We ran RPBE ΔSCF on r2SCAN+rVV10 geometries on a surface Co atom (bonded to 9 Co, and to O of the adsorbate; 0.1 Å above the adsorbate-free surface's top heavy atom; one of 3 alike) beside reacted MoO2Cl2 (split into ClMoO2 (on Co) and Cl (on Co)) on bare Co(0001) (coverage 1.19 per nm²) (remark: its lab check passed, but had no case like this; other products may be lower; about the mean of a spin-split line) and found that its core-level Co 2p3/2 binding-energy shift (relative to the substrate's own line) is -0.23 eV.

When a Co atom (bonded to 7 C, and to Si and Ti of the surface) of intact adsorbed CoCp(CO)2 on clean C54 TiSi₂(001) surface (surface coverage 0.64 nm⁻²) is calculated with PBEsol ΔSCF on r2SCAN+rVV10 geometries (remark: not checked against measurements; the thin slab distorts; the surface is metastable, as it has a lower form; at best metastable, as a reacted form is lower; a bond of the surface opens; less sure for a transition metal in a compound), the core-level Co 2p3/2 binding-energy shift (relative to Co bonded to 7 C in gaseous CoCp(CO)2, after adding the adsorbate-free surface's work function) is -3.20 eV.

We ran PBEsol ΔSCF on r2SCAN+rVV10 geometries on a surface Co atom (bonded to 7 Si, and to Si of the adsorbate; 0.5 Å below the adsorbate-free surface's top heavy atom; one of 2 alike) beside reacted Si2H6 (split into SiH3 (on Co) and SiH3 (on Co and Si)) on adsorbate-free CoSi₂(111) cut to expose an intact Si-Co-Si sandwich layer (surface coverage 0.91 nm⁻²) (remark: its lab check passed, but had no case like this; other products may be lower) and found that its core-level Co 2p3/2 binding-energy shift (relative to the substrate's own line) is -0.02 eV.